First-principles data

HSE06+D3 run on Li₅SrMgBi₂Sb [R3m, rhombohedral] finished: calculated minimum direct energy gap = 1.71 eV, theoretical density = 5.41 g/cm^3